1. FeCo2Ni3 (C2/m): EAM (force field) volume 11.1 Å^3/atom